According to r2SCAN, Re(Nb) in monoclinic GdNbO4 (C2/c, #15) (1 in 4) has a total magnetic moment per cell of 30 Bohr magnetons and a largest single-site spin moment (m_max) of 6.948 Bohr magnetons.

At the r2SCAN level, Ge(N) (next to 3 Ga and 1 Sc) in trigonal Ga3In2N6Sc (P3m1, #156) (1 in 24) (remark: doubtful) shows a total magnetic moment per cell of 0.000 Bohr magnetons and a largest single-site spin moment (m_max) of 0.000 Bohr magnetons.

At the PBEsol level, neutral V(Pd) in monoclinic MnO4Pd (P2_1/c, #14) (36-atom cell) (remark: doubtful: it relaxed to a cell whose proportions differ from the given one's by over 8%) shows a total magnetic moment per cell of 1.474 Bohr magnetons and a largest single-site spin moment (m_max) of 2.183 Bohr magnetons.

At the PBEsol level, Pt substituting for W in WO3 (Pm-3m) (25% Pt) shows a total magnetic moment per cell of 2 Bohr magnetons and a largest single-site spin moment (m_max) of 0.464 Bohr magnetons.

At the r2SCAN+D4 level, neutral F(i) in tetragonal AlGa3Sb4 (P-4m2, #115) (32-atom cell) shows a total magnetic moment per cell of 1 Bohr magnetons and a largest single-site spin moment (m_max) of 0.322 Bohr magnetons.

At the HSE06+D3(BJ) level, Bi substituting for Sn (next to 1 S and 5 Se) in VSnS2Se2 (Pm) (25% Bi) shows a total magnetic moment per cell of 3.366 Bohr magnetons and a largest single-site spin moment (m_max) of 1.292 Bohr magnetons.

At the PBEsol level, Pb(In) (site 1 of 2) in tetragonal In3NiSc4 (P4/mmm, #123) (1 in 12) (remark: doubtful) shows a total magnetic moment per cell of 3.521 Bohr magnetons.

According to r2SCAN+D3(BJ), Bi(Te) (site 3 of 6) in trigonal Hg2MgTe3 (P3m1, #156) (1 in 18) (remark: doubtful: the moment doesn't fit the electron count, so bands are partly filled on this k-mesh) has a total magnetic moment per cell of 0.527 Bohr magnetons and a largest single-site spin moment (m_max) of 0.091 Bohr magnetons.